First-principles data

| crystal | symmetry | system | theory | remark | result |
|---|---|---|---|---|---|
| MoI4* → MoI3* + I* on Mo(110) precovered with 10.7 Si/nm² | - | slab cell with a surface area of 1.12 nm² | RPBE//rev-vdW-DF2 | - | energy of the transition state relative to the gas-phase reactant -1.24 eV |
| amorphous indium zinc oxide with an atomic In:Zn ratio of 1:2 | - | Zn atom (bonded to 4 O; 3.83 Å from the defect) at interstitial H (charge -1; as H on metal; nearest metals Zn at 1.8 Å, In at 1.9 Å, In at 2.3 Å, Zn at 2.8 Å and Zn at 3.2 Å) | r2SCAN | such values missed their lab check; a learned potential made the glass; usually not the lowest form at this charge; includes a lasting rearrangement of the glass; the sign means little, as η is near 1 | quadrupole coupling C_Q of ⁶⁷Zn -9.8 MHz; field-gradient asymmetry η 0.92 |
| elemental ruthenium | P63/mmc, #194 | complex formed by an interstitial N atom and a vacancy (N_i–V_Ru) | PBEsol + defect scattering theory | - | residual resistivity in the dilute limit (averaged over directions) 9.64 μΩ cm per at.% |
| monoclinic gallium sesquioxide | - | complex formed by a Zn-on-Ga substitution and an interstitial Li atom (Zn_Ga–Li_i), charge +2, spin 1, on the Ga site with 4 O at a mean 1.84 Å, about Cs symmetry, nucleus: O with 1 Li at 1.89 Å and 2 Ga at 1.89 to 2.02 Å, with the most spin, mean of 2 alike | r2SCAN on HSE06 geometries | - | quadrupole coupling eQVzz/h of ¹⁷O -10.1 MHz; net spin on the atom (in its Voronoi cell) 0.697 electrons |